DFT results

With DFT-r2SCAN, we obtain for Ba8Ag2Ga (space group #8) a J_s of 0.007 T and an electron spin polarisation at ε_F of 23 %.

With r2SCAN+U, we obtain for CuSc2(P2O7)2 (space group P21/c) a J_s of 0.040 T.